## Mg2N4SiSn (Pc, monoclinic)
DFT (PBE) results
electron effective mass: 0.26 m₀

## Al6AsPSb4 (Pm, monoclinic)
r2SCAN meta-GGA results
electron effective mass: 0.22 m₀

## La2LuO6Sc (P3m1, trigonal)
r2SCAN meta-GGA results
electron effective mass: 1.29 m₀

## BiSSbTe2, 2D sheet
DFT (PBE) results
electron effective mass: 0.10 m₀